Simulation summary

* gaseous ZnMe(O2CH)⁻, doublet, anion of: (formato)(methyl)zinc: ωB97X-D3(BJ) Zn–C distance (center to ligand) 2.034 angstrom, shortest center-to-ligand Zn-O distance 2.265 angstrom, longest center-to-ligand Zn–O distance 2.293 angstrom, minimum C-Zn-O angle 109 deg, maximum bond angle θ(C-Zn-O) 110 deg, O–Zn–O valence angle 58 deg
* gaseous ZnMe(NiPr2)⁺, doublet, cation of: (diisopropylamido)(methyl)zinc: ωB97X-D3(BJ) Zn–C distance (center to ligand) 1.914 angstrom, Zn-N internuclear distance 1.939 angstrom, carbon–zinc–nitrogen angle 180 deg
* gaseous ZnMe(Me-amd), name: (N,N'-dimethylacetamidinato)(methyl)zinc: ωB97X-D3(BJ) Zn–C distance (center to ligand) 1.954 angstrom, shortest center-to-ligand Zn-N distance 2.038 angstrom, longest center-to-ligand Zn–N distance 2.047 angstrom, minimum C-Zn-N angle 147 deg, maximum bond angle θ(C-Zn-N) 148 deg, N–Zn–N valence angle 66 deg
* protolytic elimination of CH4 from Zn(CH3)2 + CH3OH to form Zn(CH3O)(CH3) in the gas phase: ωB97X-D3(BJ) length of the reacting Zn–C bond in the first reactant 1.94 angstrom, MBO of the reacting Zn–C bond in reactant 1 1.01, Zn Hirshfeld charge (first reactant) 0.48 e, length of the reacting H–O bond in the second reactant 0.96 angstrom, Mayer bond order of the reacting H-O bond in the second reactant 0.98